Zr2Ru3NiSi2Ge in Amm2; r2SCAN (remark: doubtful: the cell and its end members may not have kept one structure); Zr2Ru3NiSi3–Zr2Ru3NiGe3 mixing energy (Amm2 endmembers as reference): 21.80 meV/atom